Calculated properties

Within PBEsol on HSE06 geometries, Ge on Al's site next to Mg on Al's site in wurtzite AlN [P63mc] (charge +1, spin 1/2, about Cs symmetry, nucleus: Mg with 4 N at 1.99 to 2.20 Å, part of the defect, 2.2 Å from the atom with the most spin) is found to have a magnesium-25 quadrupole coupling constant eQV_zz/h of 15.2 MHz and a local spin population from Voronoi analysis of 0.020 electrons.